Calculated properties

CuLa$_{3}$S$_{7}$Ti (space group P6$_{3}$) | r2SCAN meta-GGA | density 4.51 g/cm³ | energy above competing phases -27 meV/atom | cohesive energy 5.45 eV/atom
LuNaO$_{2}$ (space group R-3m) | r2SCAN meta-GGA | density 7.22 g/cm³ | cohesive energy 5.80 eV/atom